r2SCAN+rVV10 gives a 2-atom Pd cluster on TiN(111) capped by 1 ML NH occupying the N sites of the following layer (lowest flat-lying form) (remark: an idealized termination; the flat form isn't level) a minimum intra-cluster Pd-Pd bond length of 2.57 Å, a distance to the nearest surface H atom of 1.91 Å, a cluster net charge from Bader analysis of -0.11 e, a net Hirshfeld spin moment of the cluster of 0.0 μB and an adhesion energy relative to the free cluster frozen in its supported geometry (positive = bound) of 2.02 eV.